Computed values

The reaction O-Mn(EtCp)* + HCOOH → O-Mn(O2CH)* + EtCpH (co-reactant's ligand exchange; following O-H* + Mn(EtCp)2 → O-Mn(EtCp)* + EtCpH; the grafted Mn is bonded to one O and one OH of the surface) on silanol-terminated SiO<sub>2</sub>(101) in the α-cristobalite structure, α<sub>OH</sub> = 4.9 OH/nm² (single silanols only) (in-plane supercell area 1.63 nm²) was studied in rev-vdW-DF2//r²SCAN+rVV10 (remark: not checked against measurements), where its adsorption energy before reaction (negative if bound) equals -0.86 eV, its reaction energy (from the separated reactants to the separated products) equals -0.35 eV, its reaction energy (from the separated reactants to the adsorbed products, before desorption) equals -1.25 eV and its desorption energy of the gaseous product equals 0.90 eV.